According to rev-vdW-DF2, the reaction Si3H8* → SiH3SiHSiH3* + H* on Si-terminated tetragonal MoSi2(112) precovered with 16.9 Si per nm² (1.24 nm² cell) (remark: the layer has a lower arrangement that the search missed; the surface itself rearranges; counts from the reactant's rearranged layer) has a length of the breaking Si-H bond in the transition state of 1.65 Å, a transition-state imaginary-mode wavenumber with immobile slab atoms, sign dropped of 36 cm-1, a net adsorbate charge at the transition state from Bader analysis of -0.30 e and a ZPE correction to E_a,fwd of -0.06 eV.